{"compound": "TiNb2Si2", "space_group": "No. 127", "method": "DFT-PBEsol", "volume per atom [Å^3/atom]": 15.3}
{"compound": "Ta5W2", "space_group": "No. 12", "system": "under biaxial strain of -1.5% in the (001) plane", "method": "DFT-r2SCAN", "volume per atom [Å^3/atom]": 17.1}
{"compound": "CaLaBiZrO6", "space_group": "No. 146", "system": "cell parameters taken from SrLaBiZrO6", "method": "DFT-r2SCAN", "median energy of optical transitions [eV]": 7.456}
{"compound": "Zr4NiIn", "space_group": "No. 124", "system": "under an applied pressure of 6 GPa", "method": "AM05", "volume per atom [Å^3/atom]": 19.2}